Calculated properties

PBEsol + dilute-defect thermodynamics predicts that ruthenium monosilicide (Pm3̄m) (0.2 at.% excess Ru) (remark: the same calculation in r2SCAN missed its lab check on diffusion in compounds; may depend on the cell's size) has an Arrhenius activation energy of Si antisite-vacancy pair diffusion at 300 °C, including defect formation and migration of 8.77 eV.